With DFT-PBEsol, we obtain for AgSrAsO₄ (space group Cmcm, #63) an ε_s of 10.
With DFT-PBEsol, we obtain for PbZn3S4 (space group P-43m) an ε_s of 11.
With DFT-r2SCAN, we obtain for vacancy-ordered double perovskite Cs2ZrBr6 (space group Fm-3m) an ε_s of 7.
With N12, we obtain for KInO2 (space group P63/mmc) (+2% biaxial strain in the (11-20) plane) an ε_s of 11.
With DFT-r2SCAN, we obtain for Mg4SeTe3 (space group I-42m) (+1.6% biaxial strain in the (001) plane, other dimensions held) an ε_s of 7.
With DFT-PBEsol, we obtain for TaSbO5 (space group P4/n) an ε_s of 24.
With DFT-r2SCAN, we obtain for K₃H₂F (space group I4/mmm, #139) an ε_s of 7.
Calculations on AlHfTaO6 (space group P42nm) (on the lattice of ScHfTaO6) with DFT-PBEsol yield an ε_s of 48.
Calculations on Na2CaGeCl6 (space group R3) (at 1 GPa) with DFT-r2SCAN yield an ε_s of 12.
Calculations on AcCsSeTe (space group R3m, #160) with DFT-PBEsol yield an ε_s of 12.
Calculations on Ga₄Ca₂Se₅S₃ (space group P1, #1) with DFT-PBEsol yield an ε_s of 13.
With DFT-PBEsol, we obtain for ZnMgS₂ (space group P4̄m2, #115) an ε_s of 8.
With DFT-r2SCAN, we obtain for pyrochlore Ti₂Lu₂O₇ (space group Fd3̄m, #227) (pressure: 1.5 GPa) an ε_s of 213.
Calculations on Al₂Be₂Si₂P₃N₃ (space group P1, #1) with DFT-r2SCAN (remark: doubtful: differences from other cells or methods may come from unequal k-meshes, smearings or other settings) yield an ε_s of 13.
With DFT-PBEsol, we obtain for Zn₃BeSeTeS₂ (space group Pmm2, #25) (remark: doubtful) an ε_s of 10.
Calculations on SrCaSc4O8 (space group F-43m) with DFT-r2SCAN yield an ε_s of 18.
With DFT-PBEsol, we obtain for ScYAl2N4 (space group P2/m) (remark: doubtful) an ε_s of 37.
Experimentally, unstrained GaN (2H, P63mc) has a static permittivity of 9.9 (300 K). Calculations on GaN (space group R3m, #160) (biaxially strained by +1.6% in the (0001) plane) with DFT-PBEsol yield an ε_s of 11.
With DFT-r2SCAN, we obtain for Li2Mg2TlGaO6 (space group C2) (+1.5% biaxial strain in the (001) plane) an ε_s of 22.
With DFT-PBEsol, we obtain for Cd₃Mg₂S₅ (space group R3m, #160) an ε_s of 8.
Calculations on MgCaRb₂F₆ (space group Fm3̄m, #225) with DFT-r2SCAN yield an ε_s of 7.
Calculations on Mg₃HgS₄ (space group P4̄m2, #115) with DFT-PBEsol yield an ε_s of 9.
Calculations on high-temperature BaGeO₃ with DFT-r2SCAN yield an ε_s of 11.
Measurements on unstrained BP (cubic, F-43m) find a static permittivity of 11 (298 K). Calculations on wurtzite BP (uniaxially strained by -1.2% along [0001]) with DFT-r2SCAN yield an ε_s of 9.